| formula | case | method | shortest adsorbate–surface Ta–Ge distance [Å] | shortest adsorbate–surface F–Ge distance [Å] | largest Ta-F bond length change, adsorbed minus free molecule [Å] |
|---|---|---|---|---|---|
| TaF5 adsorbed on the clean, buckled-dimer Ge(100)-p(2×2) surface | adsorbed without dissociation, 0.78/nm² | r2SCAN+rVV10 | 2.77 | 2.01 | 0.242 |